HfOs in Pm-3m, spin-orbit: if heavy | the Boltzmann equation for a metal (on r2SCAN's electron-phonon coupling, with PBEsol's spin-orbit correction) | r2SCAN electron-phonon resistivity at 300 K, SOC-corrected where applicable: 4.64 μΩ cm | ρ_ph(300 K) along the best-conducting direction (r2SCAN, SOC-corrected where applicable): 4.64 μΩ cm | resistivity along the most resistive direction divided by that along the least resistive (r²SCAN, any spin-orbit correction included): 1.00 | r2SCAN electron mean free path at 300 K, including any spin-orbit correction: 78.4 nm | Drude relaxation time at 300 K: 76.4 fs | r2SCAN resistivity of a square wire of width 8 nm at 300 K, including any spin-orbit correction: 37.8 μΩ cm
MgInAlS4 in R3m | DFT-r2SCAN | bulk modulus: 29 GPa
LaRuB4(041) slab in Pbam | DFT-r2SCAN | surface energy per unit area: 2.0 J/m^2
Pt4AsTe2 in R3m | r2SCAN+D4 | net spin moment: 0.0 μB/atom